Calculated properties

In experiments on MgSb2O6 (bystromite, P42/mnm), the density is 5.7 g/cm³ (natural mineral).
Q: What does r2SCAN+rVV10 give for magnesium antimonate (MgSb₂O₆) (No. 60)?
A: The density is 6.13 g/cm³ and the cohesive energy is 4.73 eV/atom.

Q: What does r2SCAN+rVV10 give for RuY₃Sb₄ (No. 164)?
A: The density is 6.69 g/cm³, the energy above competing phases is 85 meV/atom, the cohesive energy is 4.89 eV/atom and the states at Fermi level is 0.26 per eV per atom.

Q: What does DFT (r2SCAN) give for Cs₂IF (No. 129)?
A: The density is 4.03 g/cm³, the energy above competing phases is -3 meV/atom and the cohesive energy is 3.20 eV/atom.

Q: What does r2SCAN+rVV10 give for CuMg3SbF5 (P21)?
A: The density is 4.42 g/cm³, the energy above competing phases is 62 meV/atom, the cohesive energy is 4.57 eV/atom and the states at Fermi level is 0.06 per eV per atom.